Simulation summary

With r²SCAN+U, we obtain for Fe<sub>3</sub>AlF<sub>12</sub> (space group C2) a largest local moment of 4.11 Bohr magnetons, a net magnetization of 0.00 T and a ferromagnetic stabilization energy relative to the lowest competing magnetic order of -63 meV per magnetic atom.